PBEsol+DMFT gives FeMgO$_{2}$ in I4$_{1}$/amd, #141 a maximum dynamically screened moment of a d shell in the paramagnetic state of 3.846 μ_B and a largest unscreened (instantaneous) d-shell local moment of 3.865 μ_B.